Calculations on Au3Pd5Sn8 (Pm) with LDA+SOC yield a N(E) within ~0.4 eV of EF of 0.394 states/eV per atom.
Calculations on Al2B4N5P (P3m1) with PBE+D3(BJ) (remark: doubtful) yield a N(E) within ~0.4 eV of EF of 0.067 states/eV per atom.
With DFT-PBEsol, we obtain for CrMo3N4 (C2/m) (at 15 GPa) a N(E) within ~0.4 eV of EF of 0.521 states/eV per atom and a largest local spin magnetic moment μ_spin of 0.731 μB.
With DFT-PBE, we obtain for β-Cu2O7P2 (same cell size and shape as Mn2P2O7) a N(E) within ~0.4 eV of EF of 0.385 states/eV per atom, a spin polarization around the Fermi energy of -72.50 % and a largest local spin magnetic moment μ_spin of 0.635 μB.